formula; space group; experiment; method; result
K2TlMnCl8; P-1; -; r2SCAN+U+rVV10; magnetization 0.14 T
FeTi6N4; Cmcm; -; DFT (r2SCAN); "bare Drude plasma energy 3.22 eV; unscreened plasma energy (minimum over polarisation directions) 2.68 eV; lowest volume plasmon energy Ep 12.19 eV; localised surface plasmon Q factor (−ε1/ε2) for 633 nm light 0.06; solar absorptance at zero transmittance 42 %; T_vis of a 10 nm film 24 %"
FeMgO4Rh; P4_122; -; r2SCAN+U; "pressure coefficient of the band gap dE_g/dP 0.3 meV/GPa; calculated dE_g/d ln V -0.06 eV; calculated volume deformation potential of the minimum direct band gap -0.15 eV; logarithmic volume derivative of the magnetic moment 0.04; bulk modulus under hydrostatic loading 181 GPa"
AgAl2Ni3Zr2; P3m1; -; DFT (r2SCAN); "interband imaginary permittivity ε″ at 3 eV 17; interband imaginary permittivity ε″ at 5 eV 8.9"
Ir3Sr2; Cmce; -; DFT (r2SCAN); density of states at the Fermi level with spin-orbit coupling 0.59 per eV per atom
Co3S4; Fd-3m; -; DFT (r2SCAN); electron effective mass m* 1.30 m_0
C16H11NOS; Cc; -; hybrid DFT (HSE06); calculated band gap Eg 3.1 eV
BiO10V5; P1; -; r2SCAN+U; "E above hull 9 meV atom⁻¹; calculated density 5.67 g/cc; formation energy with SOC -2.324 eV/atom"
lanthanum chromium oxide; Imma; LaCrO3 (orthorhombic, Pnma): optical gap = 3.4 eV (optical measurement); hybrid DFT (HSE06); calculated band gap Eg 4.3 eV
LaNi4Sc; F-43m; -; DFT (r2SCAN); "3d-projected electron count per Ni site in the occupied bands 8.8; DOS-weighted average of E − EF over occupied Ni 3d states -1.95 eV"
AsPaS4; C2; -; r2SCAN+rVV10; electron effective mass m* 3.80 m_0
Ag2F8SrTi; P2/m; -; DFT (r2SCAN); formation enthalpy -2.9 eV/atom